With BLYP, we obtain for MnFe<sub>2</sub>Co<sub>3</sub> (space group #123) ((110) plane strained biaxially by +1.2%) a magnetic moment of 2.29 μB/atom.

Calculations on CdLa2VO6 (space group R-3) (on the lattice of MgLa2VO6) with r2SCAN+D3(BJ) yield a magnetic moment of 0.10 μB/atom.

Calculations on Cd5NiO6 (space group C2/m) with hybrid DFT (HSE06) yield a magnetic moment of 0.17 μB/atom.

With TASK, we obtain for Na3MnH6 (space group R-3) (-3.6% isotropic strain within the (11-20) plane) a magnetic moment of 0.40 μB/atom.

With DFT (PBEsol), we obtain for vanadium(IV) selenide (space group #61) (same cell size and shape as HfSe<sub>2</sub>) a magnetic moment of 0.33 μB/atom.

Calculations on MnIn (space group P6/mmm) (+2% uniaxial strain along [11-20], other dimensions held) with DFT (PBEsol) yield a magnetic moment of 1.40 μB/atom.

Calculations on MnAu2Ga (space group Fm-3m) (on the lattice of MnCu2Ga) with DFT (r2SCAN) yield a magnetic moment of 0.94 μB/atom.

Calculations on Sr<sub>2</sub>CoCu (space group #160) with optB88-vdW yield a magnetic moment of 0.09 μB/atom.

Calculations on YVOSe<sub>2</sub> (space group #12) (pressurized to 5 GPa) with hybrid DFT (HSE06) yield a magnetic moment of 0.40 μB/atom.

With hybrid DFT (HSE06), we obtain for D019 Fe<sub>3</sub>Ga (+1.6% strain along the [0001] axis, no transverse cell relaxation) a magnetic moment of 2.19 μB/atom.

With BEEF-vdW, we obtain for MgFePt2 (space group P4/mmm) a magnetic moment of 0.88 μB/atom.

Calculations on B2 NiMn (space group #221) (+4.5% strain along the [001] axis, no transverse cell relaxation) with DFT (r2SCAN) yield a magnetic moment of 2.41 μB/atom.

Calculations on Mn<sub>2</sub>FeCoAl<sub>8</sub> (space group #139) with DFT-LDA yield a magnetic moment of 0.19 μB/atom.

Calculations on FePd<sub>2</sub>Cu (space group #123) (+1.5% strain along the [001] axis, no transverse cell relaxation) with rev-vdW-DF2 yield a magnetic moment of 0.87 μB/atom.

Calculations on NiAl7 (space group Fm-3m) (on the lattice of TiAl7) with WC yield a magnetic moment of 0.00 μB/atom.

Calculations on AlTiCe2O6 (space group R-3) with PBEsol+SOC yield a magnetic moment of 0.29 μB/atom.

With hybrid DFT (HSE06), we obtain for SrMn2Sb2 (space group P-3m1) (+2% biaxial strain in the (0001) plane) (remark: not the ground state; doubtful: it relaxed to a cell whose proportions differ from the given one's by over 8%) a magnetic moment of 2.00 μB/atom.

With DFT (r2SCAN), we obtain for Ti<sub>2</sub>Ge (space group #194) (same cell size and shape as Ti<sub>2</sub>Sn) a magnetic moment of 0.05 μB/atom.

Calculations on MoTlOCl<sub>4</sub> (space group #5) with r2SCANh yield a magnetic moment of 0.14 μB/atom.

Calculations on FePdPt<sub>2</sub> (space group #123) (+1.5% strain along the [110] axis, no transverse cell relaxation) with DFT (PBEsol) yield a magnetic moment of 1.07 μB/atom.

With hybrid DFT (HSE06), we obtain for Zr<sub>2</sub>Hf<sub>2</sub>CoIrSi<sub>4</sub> (space group #21) a magnetic moment of 0.19 μB/atom.

With PBEsol+SOC, we obtain for CdMnS<sub>2</sub> (space group #25) (remark: not the ground state) a magnetic moment of 1.25 μB/atom.

With AM05, we obtain for Sn2V2CGe3 (space group Pmm2) a magnetic moment of 0.00 μB/atom.

With DFT-LDA, we obtain for Nb<sub>3</sub>Co<sub>2</sub>Al<sub>3</sub> (space group #189) (same cell size and shape as Nb<sub>3</sub>Co<sub>2</sub>In<sub>3</sub>) a magnetic moment of 0.00 μB/atom.